Formula	Space group	Method	ρλ figure of merit along the worst transport axis [×10⁻¹⁶ Ω m²]
Pt2Cu5Zn	Pbam	r2SCAN	14.5